At the DFT-HSE06 level, the cesium silver hafnium fluoride CsAgHfF6 (P312) (remark: without LO-TO splitting) shows an ω_max(Γ) of 576 cm⁻¹.

According to MACE-MPA-0 (machine-learned potential), the hafnium titanium niobium nitride Hf2TiNbN4 (P3m1) (remark: without LO-TO splitting) has an ω_max(Γ) of 616 cm⁻¹.

According to DFT-PBEsol, Ga2AlP2N (I-4m2) (remark: without LO-TO splitting) has an ω_max(Γ) of 514 cm⁻¹.

At the PET-OMat-S (machine-learned potential) level, VTi2SiC4 (P3m1) (remark: without LO-TO splitting) shows an ω_max(Γ) of 751 cm⁻¹.

At the PET-OMAD-S (machine-learned potential) level, the indium gallium aluminum antimonide In3GaAlSb5 (R3m) (remark: without LO-TO splitting) shows an ω_max(Γ) of 303 cm⁻¹.

At the rVV10 level, GaBr2I (C2/m) (remark: without LO-TO splitting) shows an ω_max(Γ) of 287 cm⁻¹.

According to N12, ordered Cd0.8Zn0.2Te (I-4m2) (remark: without LO-TO splitting) has an ω_max(Γ) of 170 cm⁻¹.

At the PET-MAD-S 1.6 (machine-learned potential) level, the Ag-Sc-Ir-Pt compound AgScIrPt (F-43m) (remark: without LO-TO splitting) shows an ω_max(Γ) of 233 cm⁻¹.